{"compound": "orthorhombic Ni₂CoVSi₅", "space_group": "Imm2", "method": "HSE06", "remark": "doubtful: the average over energy may be far from the value at the Fermi level itself, and can even change the other way", "electronic density of states near the Fermi level (within about 0.2 eV) [states/eV per atom]": 0.172}